Formula & Symmetry & Case & Functional & Remark & Result \\
\hline
MgGa2HfO6 & R3, rhombohedral & +3% axial strain along [0001] at fixed cross-section & r2SCAN & - & calculated band gap 4.00 eV \\
FePtPdNi & I-4m2 & - & SevenNet-l3i5 (machine-learned potential) & - & lowest optical phonon at the zone centre (negative if imaginary) 83.74 cm⁻¹ \\
In2PSb & P-4m2, tetragonal & - & PBEsol & - & lowest optical phonon at the zone centre (negative if imaginary) 28.56 cm⁻¹ \\
RbAgCdS2 & P2/c, monoclinic & - & PET-OMAD-S (machine-learned potential) & without LO-TO splitting & highest zone-center phonon 329 cm-1 \\